DFT results

At the r²SCAN level, tetragonal MgZrAg (P4/nmm) shows a shear modulus μ of 42.1 GPa, a Young's modulus of elasticity of 106 GPa, a Poisson ratio of 0.26, a ρ of 6.06 g/cm^3, a bulk modulus under hydrostatic loading of 73.6 GPa and a universal anisotropy of 0.97.
According to r²SCAN, Zr2AgN (Cmcm) has an average net Bader charge per Zr atom of 1.52 e, an average net Bader charge per Ag atom of -1.05 e and an average net Bader charge per N atom of -1.99 e.
According to r2SCAN+rVV10 shifted to the HSE06 gap, C10H16N2O9S3 (P-1) has a static index of refraction (electronic only) of 1.68, an electronic contribution to the dielectric constant of 2.82, a real part of the complex refractive index at 589 nm of 1.70, a long-wavelength refractive-index anisotropy of 0.122, an optical anisotropy Δn (589 nm) of 0.132 and a V-number of 45.
According to r²SCAN, orthorhombic K3Pd2O4 (Cmcm) has an unscreened plasma frequency of 0.44 eV, a root mean square (RMS) electron velocity on the Fermi surface of 0.65 ×10⁵ m/s, an electrical resistivity times electron MFP of 190 ×10⁻¹⁶ Ω m², a minimum unscreened plasma frequency of 0.13 eV, a largest principal value of ω_p of 0.67 eV and a ρλ product along the best axis of 96.7 ×10⁻¹⁶ Ω m².